4H-carborundum (P6_3mc), C-site Sn, polytype 4H, h site of the C sublattice, defect charge +1, spin moment 1 μB
functional: HSE
remark: rough, as its electronic state depends on the k-points
distance from Sn to Si (the nearest Si): 2.28 Å
stretching force constant between Sn and Si (the nearest Si): 18.2 eV/Å²
distance from Sn to Si (the 2nd to 4th nearest Si): 2.30 Å
stretching force constant between Sn and Si (the 2nd to 4th nearest Si): 15.0 eV/Å²